DFT results

formula  space group  method  remark  formation energy from the elements [eV atom⁻¹]  measured
Li₂Be₂PAs  P-6m2  N12  -  -0.4  -
Pt5CdP  P4/mmm  HSE  -  -0.5  -
LaY₃Fe₄C₄  I4mm  GGA-PBEsol  -  -0.3  -
ZrTiMoN₃  Imm2  MACE-MPA-0 (machine-learned potential)  -  -1.2  -
LaZnGa₂  R-3m  LDA  doubtful: it includes the strain energy of another functional's geometry  -0.5  -
HfAuCuAl  F-43m  LDA  -  -0.5  -
TaNb₂S₆H₃  Cm  r2SCAN+D3(BJ)  -  -1.1  -
K₂GeH₆  P-3m1  rMS-RPBEl  -  0.0  -
HfIr₂Cu  I4/mmm  TM  doubtful: it includes the strain energy of another functional's geometry  -0.5  -
epsilon-Cu₃Sn  Pmmn  HSE  -  -0.1  formation enthalpy -32.8 kJ/mol (orthorhombic Cu3Ti type)
W₃P  Pm-3n  TM  -  0.2  -
In₂SbAsS₆  Pmn2₁  GGA-PBEsol  -  -0.4  -
In₄SSe  C2/m  r2SCAN+rVV10  -  -0.4  -
Ti₄ZnInO₂  P-6m2  SOGGA  -  -1.4  -
BaSrNi2Si2  Imma  GGA-PBEsol  -  -0.5  -
ScHfNbO₆  P-31c  GGA-PBEsol  -  -3.2  -